crystal & space group & method & shear modulus [GPa] & Young's modulus [GPa] & Poisson ratio & density [g/cm³] & hydrostatic bulk modulus [GPa] & universal anisotropy index & measured \\
\hline
rhombohedral intermetallic SrAu$_4$In$_2$Al & No. 166 & r²SCAN & 12.8 & 35.9 & 0.41 & 10.7 & 60.4 & 2.9 & - \\
YMgNiZn & F-43m & r²SCAN & 34.2 & 89.2 & 0.30 & 5.43 & 75.6 & 0.07 & - \\
tetragonal lanthanum cobalt gold carbide (La$_2$CoAuC) & No. 123 & r²SCAN & 39.0 & 103 & 0.32 & 8.56 & 92.2 & 1.8 & - \\
hexagonal Zn$_2$Ba$_2$As$_2$O & No. 194 & r²SCAN & 36.7 & 91.2 & 0.24 & 5.82 & 58.6 & 0.17 & - \\
tetragonal sodium phosphide (NaP$_7$) & No. 142 & r²SCAN & 10.6 & 26.7 & 0.26 & 2.08 & 18.1 & 0.75 & - \\
cubic strontium silver titanium oxide (Sr$_4$AgTi$_3$O$_{12}$) & No. 229 & r²SCAN & 90.3 & 230 & 0.28 & 5.40 & 172 & 0.05 & - \\
CoAs2O4 & P42/m & r2SCAN+U & 26.7 & 70.6 & 0.32 & 4.56 & 65.1 & 3.6 & - \\
BaMn2O4(O2)2 & Fddd & r²SCAN & 28.3 & 72.5 & 0.28 & 4.22 & 38.6 & 4.1 & density 3.77 g/cm³ (single crystal, specific gravity) \\